DFT results

Ga3PAsSb (P3m1)
functional: vdW-DF-cx
density of states within about 0.2 eV of the Fermi level: 0.025 states/eV per atom

Mg5CdO6 (C2/m), (100) surface plane, 13.9 Å thick layer
functional: r²SCAN
theoretical smallest direct gap: 1.561 eV

Mo3B2 (P4/mbm), (100) surface plane, 6.0 Å thick layer
functional: PBE
mean distance to the nearest neighbour: 2.099 Å
distance between the film's outermost nuclei: 4.721 Å
shortest distance between two atoms: 1.782 Å

KAgGeF6 (F-43m), neutral K vacancy, 36-atom cell
functional: PBE
mean outward shift of the defect site's first shell of neighbours: 0.134 Å
largest shift of a host atom: 0.212 Å

GeSi2C2Sn (P3m1), (11-20) surface plane, 6.9 Å thick layer
functional: LDA
surface energy: 1.16 J/m²

γ-Si3N4 (Fd-3m), neutral missing N atom, 28 atoms/cell
functional: PBEsol
theoretical gap between filled and empty levels: 0.000 eV

LaBiOSe2 (P4/nmm)
functional: HSE06@PBE
theoretical smallest direct gap: 0.933 eV

BaSrRu2O6 (Amm2), neutral Ru interstitial, relative to the pure elements, supercell of 30 atoms
functional: PBEsol
defect formation energy: 2.78 eV

bcc In, (001) surface plane, 7.6 Å thick layer
functional: PBE
remark: doubtful
density of states within about 0.2 eV of the Fermi level: 0.403 states/eV per atom

IrWO5 (Amm2), (110) surface plane, 4.1 Å thick layer
functional: PBE
surface energy: 0.77 J/m²

B2 NiMn (Pm-3m), (110) surface, 10.1 Å film
functional: PBEsol
net moment: 2.16 μB per atom

ZnTe (P6_422), (11-20) surface plane, 7.8 Å thick layer
functional: MACE-MPA-0 (machine-learned potential)
surface energy: 0.44 J/m²
measured: ZnTe (F-43m): surface energy = 0.56 J/m² ((110) face, fracture energy, fracture experiments)

CdZnO2 (Pmn21), (010) surface, 18.3 Å film
functional: PBE
work function: 5.50 eV

Pb3CSe (P3m1), freestanding sheet, number of layers: 1
functional: PBE
remark: doubtful
work function: 3.30 eV

Ta5NbC3N3 (Amm2), (010) surface plane, 4.5 Å thick layer
functional: r²SCAN
surface energy: 3.53 J/m²

ZnSnO3, film, in (001) orientation,, thickness ≈ 12 Å
functional: PBEsol
ionization potential: 7.77 eV

C40 NbSi2
functional: PET-OMat-S (machine-learned potential)
energy of formation: -0.54 eV per atom
measured: formation enthalpy = -138.1 kJ/mol (hexagonal, 298 K)

Si, (110) surface plane, 15.4 Å film with H-terminated surfaces
functional: HSE06@PBE
electron affinity: 3.51 eV

Si2SnGe (Pmm2), neutral Ge-on-Sn antisite (site 2 of 2), 24-atom cell, from the pure elements
functional: LAK
remark: doubtful: it includes the strain energy of another functional's geometry
defect formation energy: -0.48 eV

H4MnO2Cl2 (C2/m)
functional: r²SCAN
remark: not the ground state
largest spin moment on one atom: 4.554 μB

VMoN2 (P-6m2), (11-20) surface plane, 7.1 Å thick layer
functional: PET-MAD-S 1.6 (machine-learned potential)
surface energy: 2.90 J/m²

InAlN2 (I-42d)
functional: PBE0
theoretical widest gap near the Fermi level: 3.226 eV
theoretical gap between filled and empty levels: 3.226 eV
measured: Al0.5In0.5N (alloy, wurtzite, P63mc): optical gap = 2.56 eV (film, sputtered on sapphire, degenerate n-type 10^20-10^21 cm-3, Burstein-Moss shifted)

Ga2AlSbAs2 (Imm2)
functional: HSE06
theoretical smallest direct gap: 1.255 eV

Li5Sn2 (R-3m), (0001) surface plane, 19.8 Å thick layer
functional: PBE
work function: 3.54 eV